{"formula": "reaction Ni(iPr-amd)2* → Ni(iPr-amd)* + iPr-amd* on Ni/Si-terminated NiSi(111) precovered with 3.9 Cl per nm²", "case": "1.54 nm² cell, iPr-amd: N,N'-diisopropylacetamidinate", "xc": "RPBE//rev-vdW-DF2", "remark": "the saddle has no imaginary mode on a rigid slab; the layer rearranges into a higher form than its reference, and a lower one may exist; the search may have missed a lower arrangement of the layer; the clean surface was searched harder than the layer; it binds differently on the clean surface; the clean surface's value is doubtful", "change in transition-state energy from the clean surface, with both energies relative to the gas [eV]": 2.21}
{"formula": "pristine CoSi₂(111) terminated by a complete Si–Co–Si triple layer", "case": "surface Si atom (bonded to 3 Co and Si, and to Hf of the adsorbate; level with the adsorbate-free surface's top heavy atom) beside intact adsorbed HfI4, surface coverage 0.91 nm⁻²", "xc": "r2SCAN+rVV10", "remark": "at best metastable, as a reacted form is lower", "min. Si-Co bond distance [Å]": 2.24, "maximum Si–Co bond length [Å]": 2.28, "Si–Si bond length [Å]": 2.59, "silicon–hafnium bond distance to the adsorbate [Å]": 3.10}
{"formula": "Cu_Mo at the (114)[11̄0] symmetric tilt grain boundary in C11b MoSi₂", "case": "most stable site, solute coverage of 1 atom per 0.81 nm²", "xc": "DFT (r2SCAN)", "nearest Si neighbor distance of the Cu solute [Å]": 2.42, "nearest Mo neighbor distance of the Cu solute [Å]": 2.96, "q_Bader of the Cu solute [e]": -0.15, "Voronoi volume VV of solute Cu [Å^3]": 14.2}
{"formula": "metathesis reaction Sn(C₂H₅)(CH₃)₃ + Zn(C₂H₅)₂ → Sn(C₂H₅)₂(CH₃)₂ + Zn(C₂H₅)(CH₃) in the gas phase", "xc": "transition-state theory with Eckart tunneling on r2SCAN-D4//ωB97X-D3(BJ)", "remark": "not checked against measurements", "log10 rate constant (cm3 molecule-1 s-1, 100 °C, high-P limit)": -33.0, "log10 rate constant (cm3 molecule-1 s-1, 200 °C, high-P limit)": -29.5, "log10 rate constant (cm3 molecule-1 s-1, 300 °C, high-P limit)": -27.1, "log10 rate constant (cm3 molecule-1 s-1, 400 °C, high-P limit)": -25.5}
{"formula": "non-crystalline In-Ga oxide of metal composition In:Ga = 1:5", "case": "Ga atom (with a share of the trapped electrons; neighbours O at 1.86, 1.90 and 1.99 Å; nearest metal Ga at 2.41 Å; 3.02 Å from the defect) at interstitial H (charge -1; as a hydroxyl; nearest metals Ga at 2.6 Å, Ga at 2.7 Å, Ga at 2.8 Å, Ga at 2.9 Å and Ga at 3.0 Å)", "xc": "DFT (r2SCAN)", "remark": "not checked against measurements; a learned potential made the glass; metals trap two of the electrons, and in HSE06 such forms are almost never as stable as charge +1; includes a lasting rearrangement of the glass; without the cell's charged background, about 0.2 eV higher per unit of positive charge; with the core hole its sign may differ", "Ga 1s binding energy shift in the initial-state approximation, relative to the Ga mean in the pristine film [eV]": -0.10, "defect-induced initial-state shift in the Ga 1s binding energy of the same atom [eV]": -0.16}
{"formula": "hydroxylated α-Al₂O₃(0001) (15.3 bridging OH nm⁻²)", "case": "reaction O-H* + (O)2Zr(NEtMe)2* → (O)3Zr(NEtMe)* + HNEtMe (later ligand exchange; following O-H* + Zr(NEtMe)4 → O-Zr(NEtMe)3* + HNEtMe and then O-H* + O-Zr(NEtMe)3* → (O)2Zr(NEtMe)2* + HNEtMe; the grafted Zr is bonded to two O and one OH of the surface), cell area 1.37 nm²", "xc": "HSE06-D3(BJ)//r2SCAN+rVV10", "slab LUMO energy relative to vacuum after the reaction step (any gaseous product removed) [eV]": -0.86}
{"formula": "the reaction SiH3CH3* → CH3* + SiH3* on Co/Si-terminated CoSi(100) precovered with 2.6 acac per nm²", "case": "1.56 nm² cell, acac: acetylacetonate", "xc": "rev-vdW-DF2", "remark": "this method missed its lab check on clean surfaces' barriers; no saddle, and the path may rise further", "barrier along the proposed path, relative to the adsorbed reactant [eV]": 1.16, "proposed-path E_max relative to infinitely separated product adsorbates [eV]": 0.54, "Ea,app along the proposed path (gas-phase reactant as reference) [eV]": 0.81}
{"formula": "α-cristobalite SiO₂(101) surface with 4.9 single silanol groups/nm²", "case": "reaction Zn-O-H* + GaMe3 → Zn-O-GaMe2* + CH4 (next cycle's ligand exchange; following O-H* + ZnMe2 → O-ZnMe* + CH4 and then O-ZnMe* + H2O → O-Zn(OH)* + CH4; the grafted Zn is bonded to one O and one OH of the surface), cell area 1.63 nm²", "xc": "transition-state theory on HSE06-D3(BJ)//r2SCAN+rVV10", "remark": "r2SCAN+rVV10 missed its lab check on barriers; a higher saddle may lie on the way; a lower path may exist", "base-10 logarithm of the forward reaction rate (s⁻¹ per vacant site) for the gaseous reactant at 1 Torr and 200 °C": -0.3, "base-10 logarithm of the forward reaction rate (s⁻¹ per vacant site) for the gaseous reactant at 1 Torr and 300 °C": -0.2, "base-10 logarithm of the forward reaction rate (s⁻¹ per vacant site) for the gaseous reactant at 1 Torr and 400 °C": -0.1, "log10 of the rate constant (s⁻¹) for reaction from the adsorbed state at 100 °C": -2.1, "log10 of the rate constant (s⁻¹) for reaction from the adsorbed state at 200 °C": 0.9, "log10 of the rate constant (s⁻¹) for reaction from the adsorbed state at 300 °C": 2.9}
{"formula": "unsupported 6-cation-layer slab model of the (100) surface of cubic fluorite CeO₂ (Fm-3m)", "case": "1 O replaced by NH on each surface per 29 Å² cell", "xc": "HSE06 on r2SCAN+rVV10 geometries", "remark": "not checked against measurements; sensitive to the arrangement of H; the k-mesh can miss a band edge", "electron affinity E_vac − EC (bulk EC, avg. of both faces) [eV]": 4.13}
{"formula": "solid SnF₄", "sg": "I4/mmm", "case": "etch reaction SnF4(s) + 2 HI(g) → SnF2I2(g) + 2 HF(g)", "xc": "r2SCAN+rVV10", "energy of the overall reaction per atom removed [eV]": 0.74}
{"formula": "clean (0001) surface of β-Si₃N₄", "case": "O atom (in C12H9Co2O6; bonded to C, and to Si of the surface; O-C 1.23 Å, O-surface Si 1.74 Å) of reacted dicobalt hexacarbonyl tert-butylacetylene (split into C12H9Co2O6 (on N and Si) and H (on N)), surface coverage 0.67 nm⁻²", "xc": "r2SCAN+rVV10", "remark": "the surface is metastable, as it has a lower form; other products may be lower", "vertical distance above the highest heavy atom of the adsorbate-free surface [Å]": 1.2}
{"formula": "V2N", "sg": "P-31m", "case": "Sb on V's site, rich limits set by the pure elements or spontaneous vacancies, ignoring other compounds", "xc": "RPBE on r2SCAN geometries", "remark": "not checked against measurements", "Sb impurity formation energy in the V-rich limit, referenced to bulk Sb [eV]": 4.83, "Sb impurity formation energy in the N-rich limit, referenced to bulk Sb [eV]": 3.56}
{"formula": "aluminum nitride (AlN)", "case": "substitutional platinum on the aluminum site, charge -1, spin 1, about Cs symmetry, nucleus: N with 3 Al at 1.84 to 1.85 Å and 1 Pt at 2.17 Å, 2.17 Å from the atom with the most spin", "xc": "DD-PBE0 on HSE06 geometries", "isotropic part of the nitrogen-14 hyperfine tensor [MHz]": 11.2, "¹⁴N anisotropic hyperfine constant b (A∥ = a + 2b) [MHz]": 4.12, "CQ(¹⁴N) [MHz]": 2.28, "integrated spin magnetization in the atom's Voronoi volume [electrons]": 0.178}
{"formula": "clean Ti(0001)", "case": "surface Ti atom (bonded to 2 H and 9 Ti, and to 2 C and Si of the adsorbate; 0.5 Å above the adsorbate-free surface's top heavy atom) beside reacted SiMe3Cl (split into C3H7Si (on Ti), 2 × H (on Ti) and Cl (on Ti)), surface coverage 0.84 nm⁻²", "xc": "r2SCAN+rVV10", "remark": "other products may be lower", "titanium–silicon bond distance to the adsorbate [Å]": 2.76}
{"formula": "the reaction SiHI3* → SiI3* + H* on Si-terminated Mo5Si3(110)", "xc": "RPBE//rev-vdW-DF2", "remark": "it probably has a faster way to split; DFT didn't follow the whole path; the reactant is unbound in this method, so this means little", "forward activation barrier from the adsorbed reactant [eV]": 0.42}
{"formula": "non-crystalline In-Zn oxide of metal composition In:Zn = 1:5", "case": "O atom (bonded to 1 In and 3 Zn; 2.91 Å from the defect) at an O vacancy holding one H (charge -1; as H on metal; the missing O was bonded to 1 In and 3 Zn; nearest metals Zn at 1.6 Å, Zn at 1.9 Å, In at 2.1 Å, Zn at 2.5 Å and Zn at 3.1 Å)", "xc": "DFT (r2SCAN)", "remark": "not checked against measurements; a learned potential made the glass; it may ionize in a larger cell; metals trap two of the electrons, and in HSE06 such forms are almost never as stable as charge +1; without the cell's charged background, about 0.2 eV higher per unit of positive charge; with the core hole its sign may differ", "O 1s binding energy shift in the initial-state approximation, relative to the O mean in the pristine film [eV]": -0.28, "defect-induced initial-state shift in the O 1s binding energy of the same atom [eV]": -0.17}